Task: estimate the r²SCAN+rVV10 result for the band of the O-H stretch of weakly hydrogen-bonded OH bonded to Ru and Si (one mode per cell) at the reacting site after the step Ru(chd)(CO)3 → Ru(chd)(CO)2* + CO (chd = 1,3-cyclohexadiene) on α-cristobalite SiO2(101) slab bearing 4.9 single silanols (≡Si-OH) per square nanometer of surface (1.6 nm² surface cell) (remark: the product may have lower forms).
Answer: mean internuclear distance r of the bonds taking part in the stretch 0.970 angstrom, axial component of the bond's Cartesian interatomic force constant 46.3 eV/Å² and hydrogen-to-oxygen distance in the hydrogen bond 2.39 angstrom